Calculated properties

| compound | space group | system | theory | remark | substitution energy E_sub [eV] |
|---|---|---|---|---|---|
| Bi3Te2S | P-3m1 | Pt substituting for Bi (next to 3 S), 1 in 18 | rVV10 | - | 1.44 |
| c-elemental silicon | - | substitutional Cd dopant, 1 in every 54 substituted | PBEsol | doubtful | 2.08 |
| Pd12Au3Sb | P4/mmm, #123 | substitutional In on the Au site (site 1 of 2), 1 in every 6 substituted | MACE-MPA-0 (machine-learned potential) | - | -1.60 |
| Pt2Ni2Cu2Al9 | P-3m1, #164 | substitutional Sn on the Al site (next to 6 Ni), 1 in every 27 substituted | r2SCAN+SOC | doubtful: it includes the strain energy of another functional's geometry | 1.12 |
| pentatitanium trisilicide | P63/mcm, #193 | substitutional W on the Si site, 1 in every 12 substituted | PBEsol | - | 3.44 |
| KAg3ZrSe4 | P-43m, #215 | substitutional Br on the Se site, 1 in every 16 substituted | r2SCAN+D3(BJ)-ATM | doubtful | 1.06 |
| γ′-Pt3Al | - | substitutional In on the Pt site, 1 in every 24 substituted | r2SCAN | - | -0.35 |
| tetragonal strontium molybdate(VI) | - | substitutional Ga on the Mo site, 1 in every 4 substituted | PBEsol | - | 8.50 |